First-principles data

water attack on cluster-modeled SiGe (SiH₂(GeH₃)-GeH₃) with Si-Ge bond rupture in aqueous solution, associative route in pure H₂O, 3 explicit waters in addition to the reactants by LC-ωPBE-D3(BJ)/SMD//B3LYP-D4 (remark: this method missed its lab check) -> Gibbs energy of the reactant complex relative to the separated reactants (25 °C) 17.5 kJ/mol, Gibbs energy of the first intermediate relative to the separated reactants (adduct, 25 °C) 120.2 kJ/mol, Gibbs energy of the second transition state relative to the separated reactants (Si-Ge breaks, 25 °C) 126.6 kJ/mol, Gibbs energy of the second intermediate relative to the separated reactants (with the bond broken and a new group on the center, 25 °C) 113.9 kJ/mol, Gibbs energy of the third transition state relative to the separated reactants (2 H transfers, 25 °C) 110.0 kJ/mol, Gibbs energy of the product complex relative to the separated reactants (25 °C) -30.6 kJ/mol
Si, H-Sn pair (Hᵢ–Sn_Si), charge 0, spin 1/2, about C3v symmetry, nucleus: Si with 4 Si at 2.35 to 2.36 Å, 6.02 Å from the atom with the most spin, mean of 3 alike by hybrid DFT (HSE06) (remark: this charge is never the stable one; sensitive to the k-mesh; rough, as it's sensitive to the k-mesh; the isotropic part lacks core polarization) -> isotropic ²⁹Si hyperfine coupling a -6.99 MHz, axial ²⁹Si hyperfine coupling b (A∥ = a + 2b) -1.57 MHz